Computed values

When a Sc_Zr-V_O pair in monoclinic ZrO2 (charge +2, spin 1/2, on the O site with 3 Zr at a mean 2.09 Å, about C1 symmetry, nucleus: Zr with 7 O at 2.05 to 2.36 Å, 2.36 Å from the atom with the most spin) is calculated with HSE06 hybrid DFT, the ⁹¹Zr quadrupole coupling constant C_Q is -38.2 MHz, the η is 0.48, the net spin within the atom's Voronoi cell is -0.009 electrons, the N_s↑ − N_s↓ in the atom's PAW sphere is -0.002 electrons and the d-projected spin magnetization within the atom's PAW sphere is -0.007 electrons.